DFT results

- Ba₂FeTeO₆ (space group P4/mmm), P4/mmm atomic arrangement with 67% mixed pairs: MACE-MPA-0 (machine-learned potential) average volume per atom 14.9 Å3/atom